Relaxed structures from a DFT study of N on Ge's site at the 90° Shockley partial in Ge (Fd-3m)

They can include metastable forms and reference structures, such as a clean host or a free molecule. Learned potentials proposed many of the starting structures, and made any amorphous part.

The defect in the dipole's cell (Ge575N, charge -1), relaxed in r2SCAN:
576
Lattice="19.6782 -19.7375 0.0104 21.9969 19.7375 -0.0297 0 0 16.0607" pbc="T T T"
Ge 20.502 -16.855 0.031
Ge 22.784 -16.018 0.022
Ge 15.731 -13.57 0.023
Ge 22.695 -13.558 0.013
Ge 18.049 -12.739 0.02
Ge 24.974 -12.69 0.006
Ge 11.008 -10.306 0.02
Ge 18.019 -10.271 0.012
Ge 24.949 -10.246 -0.002
Ge 20.341 -9.449 0.007
Ge 20.375 -6.985 0.004
Ge 15.731 -6.158 0.002
Ge 22.7 -6.161 -0.004
Ge 8.61 -6.15 0.014
Ge 8.525 -3.672 0.004
Ge 15.837 -3.687 0
Ge 22.812 -3.699 -0.007
Ge 36.274 -3.743 0.043
Ge 3.821 -2.882 0.032
Ge 18.211 -2.875 -0.004
Ge 31.851 -2.688 0.04
N 31.912 -0.776 0.045
Ge 18.535 -0.422 0.004
Ge 35.527 2.824 0.024
Ge 7.674 2.918 -0.001
Ge 21.163 2.871 -0.006
Ge 14.361 3.024 0.013
Ge 30.632 3.566 0.044
Ge 23.514 3.695 -0.008
Ge 37.828 3.701 0.009
Ge 16.663 3.775 -0.003
Ge 30.658 6.069 0.009
Ge 16.718 6.213 0.001
Ge 23.615 6.158 -0.007
Ge 33.002 6.924 -0.001
Ge 19.026 7.014 -0.006
Ge 25.959 6.962 -0.003
Ge 25.984 9.433 -0.002
Ge 19.041 9.463 0.003
Ge 28.32 10.243 0.011
Ge 14.444 10.288 0.014
Ge 21.346 10.285 -0.005
Ge 14.403 12.728 0.047
Ge 21.305 12.743 0.001
Ge 28.289 12.726 0.001
Ge 16.689 13.551 0.014
Ge 23.613 13.562 -0.003
Ge 23.513 16.023 0.003
Ge 18.862 16.847 0.02
Ge 3.487 -0.417 0.096
Ge 38.2 -0.435 0.058
Ge 1.118 0.415 0.057
Ge 7.949 0.449 0.079
Ge 35.828 0.361 0.104
Ge 13.928 0.646 0.272
Ge 11.607 0.652 1.305
Ge 31.747 0.048 1.843
Ge 11.045 3.005 1.84
Ge 12.196 -6.086 1.946
Ge 12.233 -3.579 1.877
Ge 29.135 -0.515 1.89
Ge 24.38 0.396 1.923
Ge 8.717 7.077 1.933
Ge 17.042 -16.849 2.044
Ge 19.336 -16.014 2.039
Ge 19.234 -13.556 2.026
Ge 26.126 -13.522 1.998
Ge 14.517 -12.784 2.029
Ge 21.536 -12.73 2.018
Ge 14.508 -10.291 2.016
Ge 21.503 -10.273 2.011
Ge 28.378 -10.236 1.972
Ge 16.845 -9.457 2.023
Ge 30.689 -9.47 1.989
Ge 9.84 -9.448 2.03
Ge 23.806 -9.438 2.007
Ge 16.879 -6.978 2.022
Ge 23.838 -6.987 2.002
Ge 30.673 -7.047 1.986
Ge 9.843 -6.935 2.016
Ge 19.224 -6.164 2.014
Ge 26.147 -6.169 1.989
Ge 32.917 -6.138 2.035
Ge 5.029 -3.694 2.044
Ge 19.334 -3.696 2.015
Ge 26.25 -3.721 1.986
Ge 21.686 -2.871 1.999
Ge 28.564 -2.921 1.998
Ge 35.148 -2.875 2.05
Ge 7.351 -2.83 2.05
Ge 14.68 -2.815 1.985
Ge 21.996 -0.418 1.981
Ge 17.498 0.429 2.031
Ge 39.347 0.424 2.026
Ge 31.854 2.61 1.98
Ge 4.264 2.887 2.023
Ge 17.723 2.887 2.008
Ge 24.679 2.851 1.983
Ge 27.08 3.621 1.978
Ge 34.222 3.558 2.007
Ge 20.047 3.709 2.002
Ge 6.509 3.771 1.983
Ge 13.274 3.905 1.993
Ge 27.139 6.105 1.989
Ge 34.18 6.066 2.007
Ge 20.147 6.167 2.001
Ge 13.298 6.311 2.004
Ge 29.504 6.891 2.035
Ge 22.469 6.993 1.999
Ge 15.604 7.055 2.006
Ge 29.513 9.402 2.017
Ge 15.599 9.487 2.015
Ge 22.497 9.456 2.003
Ge 17.895 10.295 2.008
Ge 24.821 10.273 2.003
Ge 17.849 12.74 2.015
Ge 24.791 12.742 2.007
Ge 20.14 13.563 2.01
Ge 27.113 13.572 2.008
Ge 20.036 16.014 2.014
Ge 22.318 16.848 2.008
Ge 22 19.311 2.022
Ge 32.873 -3.671 2.083
Ge 34.512 -0.48 2.057
Ge 15.182 -0.382 2.081
Ge 4.663 0.433 2.102
Ge 7.08 -0.357 2.204
Ge 11.741 -0.355 3.61
Ge 27.845 0.318 3.844
Ge 11.129 -2.765 3.912
Ge 25.475 -0.436 3.926
Ge 9.888 3.859 3.861
Ge 9.873 6.284 3.916
Ge 20.51 -16.85 4.046
Ge 22.79 -16.01 4.041
Ge 15.739 -13.569 4.034
Ge 22.69 -13.558 4.027
Ge 18.056 -12.74 4.033
Ge 24.978 -12.726 4.016
Ge 11.006 -10.316 4.033
Ge 18.028 -10.274 4.025
Ge 24.941 -10.281 4.011
Ge 20.348 -9.452 4.019
Ge 27.233 -9.46 3.991
Ge 13.334 -9.433 4.014
Ge 20.384 -6.99 4.015
Ge 27.238 -7.033 3.998
Ge 13.35 -6.926 3.989
Ge 29.545 -6.292 4.001
Ge 22.705 -6.159 4.007
Ge 8.68 -6.062 4.035
Ge 15.713 -6.129 4.027
Ge 29.58 -3.891 3.998
Ge 22.818 -3.701 3.999
Ge 36.294 -3.734 4.039
Ge 15.79 -3.646 4.032
Ge 8.667 -3.538 4.029
Ge 3.793 -2.891 4.042
Ge 18.187 -2.858 4.023
Ge 25.145 -2.881 3.984
Ge 38.213 -0.424 4.008
Ge 1.135 0.423 4.036
Ge 20.889 0.417 4.019
Ge 35.834 0.386 3.958
Ge 28.222 2.758 3.996
Ge 35.51 2.845 4.019
Ge 14.296 2.913 3.976
Ge 21.176 2.873 4.004
Ge 7.622 3.018 4.018
Ge 16.608 3.721 4.01
Ge 23.529 3.693 3.988
Ge 37.821 3.704 4.015
Ge 30.683 5.968 4.033
Ge 16.696 6.178 4.009
Ge 23.628 6.161 3.998
Ge 33.003 6.909 4.017
Ge 19.008 6.992 4.006
Ge 25.976 6.966 3.991
Ge 12.16 7.086 4.006
Ge 19.03 9.444 4.008
Ge 26.004 9.448 4.002
Ge 12.148 9.507 4.007
Ge 14.445 10.31 4.009
Ge 21.336 10.272 4.011
Ge 28.344 10.279 4.011
Ge 21.297 12.731 4.015
Ge 14.407 12.751 4.017
Ge 28.337 12.78 4.009
Ge 16.696 13.56 4.019
Ge 23.602 13.552 4.012
Ge 23.494 16.011 4.013
Ge 18.878 16.856 4.017
Ge 3.466 -0.425 4.051
Ge 18.512 -0.404 4.078
Ge 14.038 0.45 4.06
Ge 30.695 3.405 4.056
Ge 31.789 -2.945 4.178
Ge 8.045 0.628 4.307
Ge 31.333 -0.548 4.583
Ge 10.357 0.641 5.346
Ge 29.037 -0.627 5.74
Ge 10.923 2.984 5.869
Ge 19.228 -13.563 6.045
Ge 26.123 -13.51 6.039
Ge 14.554 -12.74 6.04
Ge 21.531 -12.738 6.038
Ge 14.528 -10.262 6.021
Ge 21.496 -10.28 6.03
Ge 28.385 -10.254 5.993
Ge 9.838 -9.455 6.039
Ge 23.799 -9.452 6.018
Ge 30.684 -9.452 6.027
Ge 16.861 -9.444 6.029
Ge 16.893 -6.974 6.023
Ge 23.823 -7.002 6.016
Ge 30.68 -7.031 6.03
Ge 9.841 -6.946 6.038
Ge 19.235 -6.161 6.02
Ge 26.129 -6.193 6.004
Ge 12.189 -6.094 6.013
Ge 26.206 -3.755 5.999
Ge 5.011 -3.717 6.038
Ge 19.35 -3.699 6.015
Ge 12.218 -3.588 5.987
Ge 28.509 -2.993 5.979
Ge 21.701 -2.869 6.006
Ge 7.312 -2.826 6.026
Ge 22.031 -0.419 6.001
Ge 34.935 -0.43 6.046
Ge 24.387 0.409 5.953
Ge 39.367 0.419 6.01
Ge 4.268 2.898 6.038
Ge 17.709 2.884 6.021
Ge 24.668 2.864 5.995
Ge 13.234 3.75 5.992
Ge 20.044 3.702 6.008
Ge 27.05 3.655 5.979
Ge 34.316 3.663 6.047
Ge 6.519 3.792 6.047
Ge 27.128 6.127 6.001
Ge 34.233 6.137 6.027
Ge 13.266 6.197 5.996
Ge 20.144 6.164 6.012
Ge 29.494 6.901 6.009
Ge 8.732 7.05 5.952
Ge 15.567 7.018 6.009
Ge 22.472 6.982 6.007
Ge 22.496 9.445 6.014
Ge 29.509 9.407 6.011
Ge 15.578 9.465 6.015
Ge 17.886 10.265 6.013
Ge 24.821 10.258 6.012
Ge 17.849 12.709 6.012
Ge 24.784 12.727 6.015
Ge 20.136 13.56 6.02
Ge 27.105 13.551 6.017
Ge 20.042 16.016 6.023
Ge 22.327 16.85 6.024
Ge 22.044 19.32 6.023
Ge 17.023 -16.856 6.059
Ge 19.324 -16.024 6.054
Ge 32.975 -6.241 6.073
Ge 32.949 -3.823 6.114
Ge 35.171 -2.902 6.052
Ge 14.633 -2.812 6.065
Ge 6.797 -0.386 6.137
Ge 4.491 0.429 6.084
Ge 17.328 0.437 6.087
Ge 32.013 2.747 6.131
Ge 14.9 -0.343 6.199
Ge 32.632 0.34 6.438
Ge 10.224 -0.39 7.627
Ge 27.957 0.33 7.805
Ge 10.847 -2.805 7.92
Ge 25.535 -0.431 7.933
Ge 9.889 3.842 7.911
Ge 22.695 -13.559 8.045
Ge 24.973 -12.693 8.038
Ge 18.022 -10.267 8.044
Ge 24.947 -10.25 8.03
Ge 13.343 -9.456 8.03
Ge 20.344 -9.447 8.037
Ge 27.248 -9.431 8
Ge 13.377 -6.967 8.004
Ge 20.376 -6.983 8.033
Ge 27.269 -6.991 8.012
Ge 8.609 -6.152 8.044
Ge 15.731 -6.157 8.032
Ge 22.701 -6.159 8.024
Ge 29.574 -6.188 8.032
Ge 36.317 -3.79 8.028
Ge 8.522 -3.673 8.035
Ge 15.836 -3.686 8.029
Ge 22.812 -3.697 8.019
Ge 29.61 -3.744 8.03
Ge 18.21 -2.873 8.022
Ge 25.146 -2.875 8.002
Ge 18.541 -0.42 8.024
Ge 38.339 -0.432 8.044
Ge 20.885 0.419 7.991
Ge 36.038 0.38 8.035
Ge 28.218 2.797 7.97
Ge 7.672 2.916 8.029
Ge 21.167 2.873 8.016
Ge 14.36 3.026 8.04
Ge 30.63 3.571 8.044
Ge 23.52 3.693 8.005
Ge 37.827 3.708 8.049
Ge 16.661 3.783 8.023
Ge 30.655 6.069 8.032
Ge 16.714 6.225 8.024
Ge 23.618 6.156 8.016
Ge 9.865 6.264 7.961
Ge 33 6.929 8.027
Ge 12.163 7.041 8.001
Ge 19.025 7.015 8.021
Ge 25.965 6.957 8.013
Ge 25.985 9.428 8.022
Ge 12.157 9.461 8.005
Ge 19.038 9.464 8.026
Ge 28.325 10.226 8.029
Ge 14.455 10.262 8.04
Ge 21.346 10.283 8.023
Ge 21.304 12.74 8.028
Ge 28.291 12.715 8.026
Ge 16.713 13.514 8.023
Ge 23.612 13.559 8.026
Ge 23.513 16.021 8.031
Ge 18.889 16.837 8.036
Ge 20.503 -16.855 8.065
Ge 22.784 -16.018 8.055
Ge 15.736 -13.564 8.055
Ge 18.054 -12.735 8.053
Ge 11.007 -10.303 8.052
Ge 3.821 -2.883 8.062
Ge 3.49 -0.418 8.135
Ge 1.126 0.415 8.102
Ge 7.942 0.447 8.112
Ge 35.527 2.82 8.061
Ge 14.427 12.69 8.068
Ge 31.918 -2.977 8.157
Ge 13.929 0.646 8.301
Ge 32.494 -0.647 8.714
Ge 11.608 0.65 9.335
Ge 34.766 -0.635 9.846
Ge 12.233 -3.578 9.907
Ge 24.345 0.404 9.942
Ge 11.046 3.003 9.87
Ge 26.123 -13.529 10.029
Ge 14.5 -10.301 10.047
Ge 21.501 -10.274 10.042
Ge 28.374 -10.25 10.004
Ge 30.686 -9.495 10.021
Ge 23.803 -9.439 10.038
Ge 30.676 -7.079 10.023
Ge 23.832 -6.987 10.032
Ge 9.842 -6.934 10.048
Ge 19.219 -6.167 10.043
Ge 26.141 -6.168 10.019
Ge 12.196 -6.085 9.977
Ge 19.328 -3.698 10.041
Ge 26.234 -3.715 10.016
Ge 21.677 -2.872 10.023
Ge 28.547 -2.915 10.046
Ge 14.681 -2.813 10.015
Ge 21.974 -0.417 10.005
Ge 28.789 -0.45 9.952
Ge 17.725 2.893 10.034
Ge 24.665 2.856 10.01
Ge 34.168 3.523 10.048
Ge 27.06 3.636 10.001
Ge 20.051 3.71 10.029
Ge 6.508 3.765 10.015
Ge 13.275 3.902 10.023
Ge 34.157 6.044 10.034
Ge 27.132 6.116 10.018
Ge 20.147 6.17 10.03
Ge 13.299 6.308 10.034
Ge 22.472 6.99 10.026
Ge 8.714 7.066 9.964
Ge 15.606 7.051 10.041
Ge 29.51 9.402 10.047
Ge 22.496 9.454 10.033
Ge 17.9 10.286 10.039
Ge 24.822 10.269 10.03
Ge 17.856 12.728 10.045
Ge 24.788 12.739 10.037
Ge 20.144 13.558 10.042
Ge 27.112 13.566 10.035
Ge 20.044 16.009 10.042
Ge 22.323 16.845 10.041
Ge 17.039 -16.856 10.079
Ge 19.334 -16.018 10.073
Ge 19.231 -13.56 10.059
Ge 14.501 -12.799 10.06
Ge 21.534 -12.733 10.05
Ge 16.838 -9.464 10.053
Ge 9.837 -9.447 10.061
Ge 16.874 -6.983 10.052
Ge 32.964 -6.289 10.113
Ge 5.026 -3.698 10.074
Ge 35.214 -3.025 10.059
Ge 7.348 -2.832 10.082
Ge 15.189 -0.381 10.109
Ge 4.655 0.43 10.143
Ge 17.507 0.432 10.056
Ge 39.349 0.416 10.081
Ge 31.705 2.76 10.13
Ge 4.262 2.883 10.056
Ge 29.499 6.892 10.066
Ge 15.602 9.481 10.054
Ge 22.001 19.307 10.072
Ge 32.95 -3.875 10.15
Ge 7.074 -0.36 10.24
Ge 31.078 0.359 10.386
Ge 11.746 -0.355 11.64
Ge 11.13 -2.764 11.942
Ge 27.658 0.373 11.939
Ge 9.888 3.854 11.892
Ge 9.873 6.279 11.948
Ge 24.974 -12.731 12.047
Ge 24.935 -10.288 12.041
Ge 20.338 -9.462 12.05
Ge 27.226 -9.469 12.019
Ge 13.33 -9.437 12.046
Ge 20.373 -6.999 12.044
Ge 27.225 -7.043 12.025
Ge 13.349 -6.929 12.02
Ge 29.533 -6.314 12.024
Ge 22.692 -6.167 12.037
Ge 29.557 -3.913 12.031
Ge 22.794 -3.709 12.027
Ge 25.113 -2.886 12.014
Ge 25.347 -0.43 11.992
Ge 38.131 -0.439 12.03
Ge 35.702 0.338 11.971
Ge 28.162 2.799 12.049
Ge 35.47 2.811 12.04
Ge 14.299 2.913 12.007
Ge 21.173 2.874 12.036
Ge 7.623 3.015 12.049
Ge 16.612 3.72 12.042
Ge 23.526 3.693 12.024
Ge 37.795 3.675 12.043
Ge 16.698 6.176 12.045
Ge 23.625 6.161 12.031
Ge 19.009 6.993 12.041
Ge 25.974 6.967 12.028
Ge 12.161 7.075 12.038
Ge 19.029 9.448 12.048
Ge 26.001 9.449 12.035
Ge 12.15 9.494 12.041
Ge 21.336 10.272 12.045
Ge 28.341 10.282 12.043
Ge 28.335 12.781 12.039
Ge 23.6 13.55 12.046
Ge 20.509 -16.855 12.079
Ge 22.787 -16.014 12.072
Ge 15.719 -13.593 12.064
Ge 22.687 -13.563 12.058
Ge 18.04 -12.756 12.063
Ge 11.003 -10.317 12.065
Ge 18.017 -10.288 12.055
Ge 8.68 -6.061 12.066
Ge 15.711 -6.131 12.057
Ge 36.328 -3.775 12.089
Ge 15.79 -3.647 12.062
Ge 8.667 -3.538 12.06
Ge 31.784 -3.009 12.141
Ge 3.79 -2.894 12.076
Ge 18.186 -2.859 12.053
Ge 3.453 -0.429 12.096
Ge 18.511 -0.404 12.11
Ge 1.114 0.416 12.091
Ge 14.044 0.45 12.089
Ge 20.889 0.417 12.056
Ge 30.648 6.035 12.115
Ge 32.992 6.906 12.051
Ge 14.455 10.272 12.073
Ge 14.427 12.7 12.111
Ge 21.294 12.731 12.052
Ge 16.708 13.526 12.065
Ge 23.489 16.009 12.05
Ge 18.89 16.851 12.051
Ge 30.613 3.513 12.195
Ge 8.049 0.625 12.339
Ge 31.21 -0.664 12.64
Ge 10.362 0.64 13.376
Ge 28.914 -0.653 13.74
Ge 10.925 2.983 13.901
Ge 28.384 -10.254 14.022
Ge 23.791 -9.46 14.048
Ge 23.81 -7.012 14.045
Ge 26.113 -6.205 14.031
Ge 12.19 -6.092 14.043
Ge 26.165 -3.77 14.024
Ge 19.343 -3.704 14.047
Ge 12.221 -3.588 14.017
Ge 28.461 -3.026 14
Ge 21.692 -2.874 14.043
Ge 24.351 0.412 14.041
Ge 24.649 2.867 14.044
Ge 13.236 3.748 14.025
Ge 20.045 3.701 14.043
Ge 27.117 6.136 14.049
Ge 13.268 6.194 14.031
Ge 20.144 6.163 14.046
Ge 8.732 7.05 13.982
Ge 22.471 6.982 14.042
Ge 22.496 9.445 14.048
Ge 24.821 10.259 14.046
Ge 24.784 12.727 14.048
Ge 27.105 13.552 14.048
Ge 17.01 -16.868 14.085
Ge 19.314 -16.035 14.081
Ge 19.218 -13.573 14.074
Ge 26.123 -13.51 14.069
Ge 14.53 -12.771 14.069
Ge 21.523 -12.746 14.067
Ge 14.515 -10.284 14.051
Ge 21.488 -10.288 14.06
Ge 9.836 -9.451 14.072
Ge 16.85 -9.458 14.059
Ge 30.684 -9.456 14.055
Ge 16.886 -6.984 14.053
Ge 30.671 -7.036 14.056
Ge 9.842 -6.944 14.069
Ge 19.229 -6.168 14.051
Ge 32.947 -6.2 14.12
Ge 32.919 -3.758 14.145
Ge 5.011 -3.718 14.07
Ge 35.172 -2.926 14.078
Ge 7.313 -2.827 14.057
Ge 14.635 -2.812 14.096
Ge 34.831 -0.483 14.114
Ge 22.006 -0.422 14.058
Ge 4.497 0.429 14.115
Ge 17.33 0.434 14.121
Ge 39.261 0.398 14.064
Ge 4.269 2.898 14.068
Ge 17.71 2.881 14.053
Ge 34.27 3.599 14.081
Ge 27.026 3.663 14.05
Ge 6.52 3.792 14.077
Ge 34.203 6.092 14.055
Ge 29.471 6.944 14.078
Ge 15.572 7.005 14.054
Ge 15.584 9.449 14.073
Ge 29.499 9.435 14.059
Ge 17.885 10.269 14.059
Ge 17.846 12.717 14.073
Ge 20.132 13.564 14.06
Ge 20.033 16.023 14.07
Ge 22.319 16.852 14.063
Ge 21.98 19.315 14.067
Ge 6.801 -0.387 14.168
Ge 14.902 -0.343 14.231
Ge 31.954 2.654 14.218
Ge 32.474 0.144 14.538
Ge 10.228 -0.39 15.656
Ge 10.849 -2.804 15.95
Ge 28.037 0.29 15.896
Ge 9.89 3.845 15.941
Ge 27.25 -9.422 16.028
Ge 13.377 -6.968 16.033
Ge 27.27 -6.98 16.037
Ge 29.577 -6.17 16.048
Ge 29.616 -3.723 16.03
Ge 25.146 -2.877 16.043
Ge 25.577 -0.438 15.984
Ge 20.874 0.417 16.044
Ge 28.23 2.77 16.012
Ge 9.865 6.268 15.992
Ge 12.163 7.046 16.033
Ge 12.154 9.468 16.038
Ge 13.343 -9.458 16.06
